Computed values

NiSi (space group #62), 0.2 at.% excess Ni by RPBE + dilute-defect thermodynamics (remark: the same calculation in r2SCAN missed its lab check on diffusion in compounds) → effective Arrhenius activation energy at 300 °C for vacancy-mechanism diffusion along [010] via V_Si, vacancy formation included 1.37 eV, effective activation energy for diffusion along b via the Ni antisite-vacancy pair at 300 °C (formation + migration) 1.14 eV, Q_2V,eff (∥ b, 300 °C), E_f,2V + E_m,2V 2.95 eV, Q_eff for Ni interstitial-mediated diffusion, ∥ b, 300 °C (E_f + E_m) 2.26 eV, Q_eff for Si interstitial-mediated diffusion, ∥ b, 300 °C (E_f + E_m) 4.41 eV
ScSi (space group Cmcm), 0.2 at.% excess Si by PBEsol + dilute-defect thermodynamics (remark: the same calculation in r2SCAN missed its lab check on diffusion in compounds; a lower path may exist) → E_a^eff (V_Si, a axis, 300 °C), formation + migration 7.56 eV, apparent a-axis diffusion activation energy at 300 °C, Si antisite–vacancy complex mechanism, formation plus migration 2.51 eV, total effective activation energy along a for diffusion by vacancy pairs (divacancies) at 300 °C, formation plus migration 5.51 eV
Zr2Si (space group #140), 0.2 at.% excess Si by r2SCAN + dilute-defect thermodynamics (remark: this method missed its lab check on diffusion in compounds; a lower path may exist) → effective E_a of diffusion by the Si vacancy mechanism at 300 °C, basal plane, sum of formation and migration energies 9.80 eV, Arrhenius activation energy of D_⊥c for the Si antisite-vacancy pair at 300 °C, including defect formation and migration 4.48 eV, Arrhenius activation energy of D_⊥c for the Zr antisite-vacancy pair at 300 °C, including defect formation and migration 14.83 eV, Q_2V,eff (⟂ c, 300 °C), E_f,2V + E_m,2V 8.21 eV, Q_eff (E_f + E_m) for diffusion via Si interstitials, ⊥ c, 300 °C 3.65 eV, Q_eff (E_f + E_m) for diffusion via Zr interstitials, ⊥ c, 300 °C 7.48 eV
HfSi2 (space group Cmcm), 0.2 at.% excess Hf by r2SCAN + dilute-defect thermodynamics (remark: this method missed its lab check on diffusion in compounds) → E_a^eff (V_Si, a axis, 300 °C), formation + migration 1.55 eV, apparent a-axis diffusion activation energy at 300 °C, Hf antisite–vacancy complex mechanism, formation plus migration 2.89 eV, Q_eff (E_f + E_m) for diffusion via Si interstitials, ∥ a, 300 °C 4.97 eV
ZrSi2 (space group #63), 0.2 at.% excess Si by r2SCAN + dilute-defect thermodynamics (remark: this method missed its lab check on diffusion in compounds) → effective Arrhenius activation energy at 300 °C for vacancy-mechanism diffusion along [010] via V_Si, vacancy formation included 3.25 eV, Q_eff for Si interstitial-mediated diffusion, ∥ b, 300 °C (E_f + E_m) 3.62 eV
LuSi (space group #63), 0.2 at.% excess Si by r2SCAN + dilute-defect thermodynamics (remark: this method missed its lab check on diffusion in compounds; a lower path may exist) → effective Arrhenius activation energy at 300 °C for vacancy-mechanism diffusion along [010] via V_Si, vacancy formation included 7.86 eV, effective activation energy for diffusion along b via the Lu antisite-vacancy pair at 300 °C (formation + migration) 13.60 eV, effective activation energy for diffusion along b via the Si antisite-vacancy pair at 300 °C (formation + migration) 2.44 eV, Q_2V,eff (∥ b, 300 °C), E_f,2V + E_m,2V 5.48 eV